Computed values

compound & symmetry & case & method & remark & result \\
\hline
zinc blende ZnO with Mg on 41.7% of the cation sites & - & stress-free, one quasi-random Zn28Mg20O48 cell & DFT-LDA & not checked against measurements & E − E$_{wz}$ 27.0 meV per formula unit \\
C$_{3}$H$_{6}$NO$_{2}$⁻ binding to [Al(H$_{2}$O)$_{6}$]³⁺ in water (giving [Al(C$_{3}$H$_{7}$NO$_{2}$)(OH)(H$_{2}$O)$_{4}$]²⁺ + H$_{2}$O) & - & ligand, in any protonation state: β-alaninate & ωB97M-V/SMD//B3LYP-D4 with 12 explicit outer waters plus a DLPNO-CCSD(T) correction found without them & the same calculation in ωB97M-V/SMD missed its lab check; the method's mean absolute error on like measurements is 2.3 log units & log₁₀ K$_{bind}$ (25 °C) 5.4 \\
wet-etch step in which HF$_{2}$⁻(aq) breaks the Ge-Ge bond of Ge(GeH$_{3}$)(SiH$_{3}$)(OH)-GeH$_{3}$ (cluster model of SiGe) & - & with 3 extra water molecules treated explicitly, 1 mol L⁻¹ etchant, direct pathway involving no adduct & ωB97M-V/SMD//B3LYP-D4 & this method missed its lab check; no saddle was found, so a constrained structure stands in for it & Gibbs energy at 25 °C of transition state 1 (Ge–F formation with Ge–Ge scission) with respect to the infinitely separated reactants 121.5 kJ mol⁻¹ \\
hydrogen-covered germanium (111) surface & - & reaction SiH4(g) + H* → SiH3* + H2(g) (exchange with a surface group; the molecule's Si atom gives one of its own H atoms to the leaving group, and takes the surface's) at a surface Ge atom, surface supercell of 1.25 nm² & transition-state theory on ωB97M-V//r2SCAN+rVV10 with a CCSD(T) cluster correction & not checked against measurements & log10(rate/s⁻¹) per free site from the gas at 1 Torr, 300 °C -15.4; log10(rate/s⁻¹) per free site from the gas at 1 Torr, 400 °C -12.3; log10(rate/s⁻¹) per free site from the gas at 1 Torr, 500 °C -9.9 \\
gas-phase dissociative electron attachment e⁻ + Ta(NMe2)2 → Ta(NMe2) + NMe2⁻ & - & - & ωB97M-V//ωB97X-D3(BJ) & not checked against measurements & minimum energy thermochemically required for the reaction at 0 K 3.41 eV \\
α-cristobalite SiO$_{2}$(101) surface with 4.9 single silanol groups per nm² & - & Si atom (in a molecule with no bond to the surface; bonded to 4 O) of intact adsorbed Si(OEt)4, adsorbed at a surface density of 0.61 × 10¹⁴ per cm² & HSE06 ΔSCF on r2SCAN+rVV10 geometries & not checked against measurements & core-level Si 2p3/2 binding-energy shift (relative to Si bonded to 4 O in gaseous Si(OEt)4) 0.88 eV \\
aqueous conversion of [Ni(H2PO4)2(H2O)4] (octahedral, triplet, ligand bound by 2 phosphoryl O, protonated at phosphoryl O ×4) to [Ni(H2PO4)2(H2O)3] (octahedral, triplet, ligand bound by 3 phosphoryl O, protonated at phosphoryl O ×4) & - & balanced by liquid water; ligand, in any protonation state: phosphate & LC-ωPBE-D3(BJ)/SMD//B3LYP-D4 with no outer waters & not checked against measurements & standard-state Gibbs free energy change (25 °C) 15.1 kJ mol⁻¹ \\
gas-phase dissociative electron attachment e⁻ + WCp(CO)(NO) → W(CO)(NO) + Cp⁻ & - & - & r2SCAN-D4//ωB97X-D3(BJ) & not checked against measurements; the double hybrid and the other functionals disagree; a ground state's spin is unsure & minimum energy thermochemically required for the reaction at 0 K 3.16 eV \\
non-crystalline In–Ga–Zn oxide with [In]:[Ga]:[Zn] = 3:1:2 & - & 12 Ga atoms, pristine, quenched model 5 & r2SCAN meta-GGA & not checked against measurements; a learned potential made the glass & mean initial-state 1s binding energy of the 10 Ga atoms bound to 4 O minus that of all Ga atoms -0.01 eV \\
gas-phase reaction Ru(C2H5)Cp(CO)2 + Si(OH)(OSiH3)3 → RuCp(OH)(CO)2 + Si(OSiH3)3(CH2CH3) & - & second reactant: a molecular model of a lone silanol; surface modeled: silica & PBE0-D3(BJ)//ωB97X-D3(BJ) & not checked against measurements & ΔH‡(298 K) relative to separated reactants on the singlet surface 224.6 kJ mol⁻¹ \\
Si$_{3}$Ge (P-4m2) doped with aluminum to 3.8×10²⁰ cm⁻³ (3.12% of the germanium sites) & - & chemically ordered alloy, periodic neutral impurities, r2SCAN lattice of the undoped host, spin-orbit coupling neglected & HSE06 on r2SCAN geometries & not checked against measurements & cell volume times rms matrix element of the dopant potential between valence states separated by 0.49 Å⁻¹ and lying 0.25 eV from the band edge 23 eV Å³ \\
Si$_{0.5}$Ge$_{0.5}$(100)-(2×1) with one H per dimer atom & - & etch step (*Ge)2(*SiH)Ge(OH) + H2O(g) → (*Ge)2Ge(OH)2 + *SiH2 (H2O breaking the Ge-Si dimer bond), cell area 1.22 nm² & ωB97M-V//r2SCAN+rVV10 & not checked against measurements; one random arrangement of the alloy & E$_{ads}$ before reaction (negative = bound) -0.53 eV; energy change from the separated reactants to the product -0.50 eV \\
GaSb & F$\bar{4}$3m, cubic & Ge_Sb at the (110) APB, q = -1 & HSE06 on r2SCAN geometries (VASP) & not checked against measurements & ΔE$_{seg}$ (site adjacent to the fault plane, nearest position, negative = segregation favored) -0.123 eV \\
monoclinic (P21/c) Hf0.5Zr0.5O2 with Al on 6.25% of the cation sites, Sc on 6.25% of the cation sites and compensating vacancies on 3.12% of the O sites & - & stress-free, one quasi-random Hf14Zr14Al2Sc2O62 cell & GGA-PBEsol & not checked against measurements & smallest pseudocubic lattice constant 5.086 angstrom; median of the three pseudocubic lattice parameters 5.158 angstrom; longest cell edge in the pseudocubic setting 5.261 angstrom \\
Si & - & manganese on a lattice site (MnSi), charge -1, spin 2, about Cs symmetry, nucleus: Si with 4 Si at 2.33 to 2.36 Å, 3.94 Å from the atom with the most spin & HSE06 hybrid DFT & may be spin-contaminated & atomic spin population (Voronoi partitioning) 0.010 electrons; integrated s spin density inside the atomic PAW sphere 0.003 electrons; integrated p spin density inside the atomic PAW sphere 0.005 electrons; d-orbital spin population in the atom's PAW sphere -0.001 electrons \\
MgCuSn & F-43m & (111) top surface, current along [10-1], single crystal with fully diffuse surfaces & r2SCAN + a Boltzmann size-effect model & not checked against measurements; its bulk resistivity comes from a calculation that missed its lab check & 295 K resistivity of a square nanowire, 5 nm × 5 nm cross-section 28.7 μΩ·cm; 295 K resistivity of a square nanowire, 10 nm × 10 nm cross-section 17.1 μΩ·cm; 295 K resistivity of a square nanowire, 20 nm × 20 nm cross-section 11.2 μΩ·cm \\